Computed values

- AlB3P4 in Cm: EV93 calculated band gap 0.77 eV
- PbZnSe2 in Pmn2_1: HISS calculated band gap 1.98 eV
- MgCrO4 in Cmcm: DFT-HSE06 calculated band gap 3.61 eV
- HfPt2Ni in I4/mmm: HISS calculated band gap 0.00 eV
- NbTi3Sb2P2 in P3m1, ε = +3% along [0001], all other strain components zero: TASK calculated band gap 0.00 eV
- ZrIr2Co in C2/m: HISS calculated band gap 0.00 eV
- SrMg2Sb2 in P-3m1: B3LYP calculated band gap 2.11 eV
- Cu2CdTiS4 in I-42m, under uniaxial strain of -1.5% in the [100] direction: r²SCAN50 calculated band gap 4.59 eV
- TiVW2N2 in Imm2: DFT (LDA) calculated band gap 0.00 eV
- BaMgAsBr in P4/nmm: PBE0-1/3 calculated band gap 3.00 eV
- TiRuIr6 in P4/mmm: vdW-DF calculated band gap 0.00 eV
- Rb3SeO4H in P-43m: revM06 calculated band gap 4.91 eV
- HgZn2Te3 in P3m1: RS-DDH calculated band gap 0.92 eV
- Ba2CaMoO6 in C2/m: DFT-HSE06 calculated band gap 3.63 eV
- Ca3PCl3 in Cmmm: RS-DDH calculated band gap 3.46 eV
- Mn4Al3Si in P4/mmm, +2.25% (001) biaxial strain, out-of-plane dimension fixed: PBEsol+SOC calculated band gap 0.00 eV